Computed values

Q: What does RPBE//rev-vdW-DF2 give for NH₂(ad) on a Ru(0001) slab preloaded with 1.9 C5H4Et groups per nm² (1.59 nm² cell) (remark: the same calculation in rev-vdW-DF2 missed its lab check on clean surfaces; the clean surface's cell may differ in width)?
A: The ΔΔE_ads vs. clean surface (positive = weaker binding) is 0.29 eV.

Q: What does RPBE//rev-vdW-DF2 give for atomic hydrogen adsorbed on molybdenum (110) with hydrogen preadsorbed at 11.4 atoms/nm² (1.75 nm² cell) (remark: the same calculation in rev-vdW-DF2 missed its lab check on clean surfaces; the clean surface's cell may differ in width)?
A: The ΔΔE_ads vs. clean surface (positive = weaker binding) is 0.00 eV.

Q: What does r²SCAN+rVV10//rev-vdW-DF2 give for HCO* on CHC-precovered Rh(111), 4.0 CHC nm⁻² (1.01 nm² cell) (remark: the same calculation in rev-vdW-DF2 missed its lab check on clean surfaces; the surface itself rearranges; the layer rearranges into a lower form than its reference; an adsorbed state may be short-lived; the slab's lower magnetic state isn't used)?
A: The ΔΔE_ads vs. clean surface (positive = weaker binding) is 0.14 eV.

Task: estimate the optB88-vdW//rev-vdW-DF2 result for O2 adsorbed on Ir(111) precovered with 1.9 (EtCp) per nm² (1.61 nm² cell) (remark: the same calculation in rev-vdW-DF2 missed its lab check on clean surfaces; the clean surface's cell may differ in width).
Answer: ΔΔE_ads vs. clean surface (positive = weaker binding) -0.12 eV